DFT results

| formula | symmetry | method | remark | result |
|---|---|---|---|---|
| K3Al2Bi3 | Cmcm | DFT-HSE06 | - | calculated band gap 0.80 eV |
| La2Ga3Si2 | No. 12 | DFT-r2SCAN | - | interband ε2 (0.5 eV) 53; interband ε2 (0.75 eV) 54; interband ε2 (1 eV) 48; interband ε2 (1.25 eV) 41; interband ε2 (1.5 eV) 35; interband ε2 (2 eV) 26 |
| RbNaTl2Br8 | No. 82 | DFT-HSE06 | - | calculated band gap 2.57 eV |
| Hf2Ni3Rh3 | Pmmm | DFT-r2SCAN | metallic, and in good metals electrons carry most of the heat | bulk over shear modulus 1.99; longitudinal sound speed 5.32 km/s; transverse sound speed 2.92 km/s; mean sound speed 3.25 km/s; Debye temperature 402 K; minimum lattice thermal conductivity 1.1 W/(m K) |